DFT results

SSe₃Sn₂ (Pm) by PET-MAD-S 1.6+D3(BJ) (machine-learned potential) -> formation energy -0.47 eV/atom
ZrSn3O8 (Fmm2) by GGA-PBE -> formation energy -1.75 eV/atom
orthorhombic S₂Si (Ibam) by PBE+D3(BJ) -> formation energy -0.73 eV/atom; vs measured: formation enthalpy = -250.6 kJ/mol, or -0.8658 eV/atom (298 K)
Ge₂Sc₂Te₅ (Cm) by PW91 (remark: doubtful: it includes the strain energy of another functional's geometry) -> formation energy -0.69 eV/atom
Ga2Al4P3Sb3 (Pm) by GGA-PBEsol -> formation energy -0.24 eV/atom
NbSTe₃W, isolated sheet by GGA-PBE (remark: doubtful: it includes the strain energy of another functional's geometry) -> formation energy -0.38 eV/atom
In₃S₈Sb₃Se (Cm) by PBE+D3 -> formation energy -0.53 eV/atom
Al₄As₃P (P6₃mc) by GGA-PBEsol -> formation energy -0.46 eV/atom
Al₃In₃N₈Y₂ (Cmm2) by PET-OMAD-S (machine-learned potential) -> formation energy -0.86 eV/atom
O₄TaW (P4̄2₁m) by GGA-PBE -> formation energy -2.21 eV/atom
wurtzite CdS by PW91 (remark: doubtful: it includes the strain energy of another functional's geometry) -> formation energy -0.67 eV/atom; vs measured: formation enthalpy = -149.6 kJ/mol (greenockite)
Cl₆LiRb₂Rh (P3̄m1) by GGA-PBEsol -> formation energy -1.52 eV/atom
Al₃AsGaSb₃ (Amm2) by GGA-PBEsol -> formation energy -0.15 eV/atom
Nb₂PdS₆, isolated sheet by GGA-PBE -> formation energy -0.85 eV/atom
Mo₂Si₆W (C222) by GGA-PBE (remark: doubtful: it includes the strain energy of another functional's geometry) -> formation energy -0.39 eV/atom
MoNTi (Imma) by MACE-MPA-0 (machine-learned potential) -> formation energy -0.89 eV/atom
Rb2Ag8Te3Se3 (Pmm2) by r2SCAN meta-GGA (remark: doubtful: it includes the strain energy of another functional's geometry) -> formation energy -0.37 eV/atom
CaCdSb₂Zn (P3m1) by PET-MAD-S 1.6 (machine-learned potential) -> formation energy -0.56 eV/atom
MnS2 (P-1) by PET-OMat-S+D3(BJ) (machine-learned potential) -> formation energy -0.69 eV/atom; vs measured: MnS2 (hauerite, Pa-3): formation enthalpy = -223.8 kJ/mol, or -0.7732 eV/atom (298 K)
GaAl5P5As (Cm) by GGA-PBEsol -> formation energy -0.52 eV/atom
GeO₄Si (Cmmm) by PBEsol+D3 (remark: doubtful: it includes the strain energy of another functional's geometry) -> formation energy -2.30 eV/atom
Al₃GaO₆ (Cm) by MACE-MPA-0 (machine-learned potential) -> formation energy -2.87 eV/atom
Hf₃NiSi₄ (Pm) by r2SCAN meta-GGA -> formation energy -0.57 eV/atom
GaS₂SeTi₂ (C2) by GGA-PBEsol -> formation energy -0.90 eV/atom
MgO₂Pb (P4mm), isolated sheet, layer count 1 by MACE-MPA-0+D3(BJ) (machine-learned potential) -> formation energy -1.68 eV/atom
Mo₂TaW₂ (C2/m) by r2SCAN meta-GGA -> formation energy -0.08 eV/atom
AgCl₂Cu (P3m1) by GGA-PBE -> formation energy -0.43 eV/atom
Sc3Ta3Al2N2 (Amm2) by RPBE (remark: doubtful: it includes the strain energy of another functional's geometry) -> formation energy -0.77 eV/atom
BaPbN2C2S2Cl2 (Pm) by PET-OMat-S (machine-learned potential) (remark: doubtful: it includes the strain energy of another functional's geometry) -> formation energy -0.79 eV/atom
BiSbSe3 (R3m) by PET-OMat-S (machine-learned potential) (remark: doubtful: it includes the strain energy of another functional's geometry) -> formation energy -0.31 eV/atom
Cl₆CsRbSn (F4̄3m) by GGA-PBE (remark: doubtful: it includes the strain energy of another functional's geometry) -> formation energy -1.53 eV/atom
CoGe₂Mn (C2/m) by vdW-DF-cx (remark: doubtful: it includes the strain energy of another functional's geometry) -> formation energy -0.23 eV/atom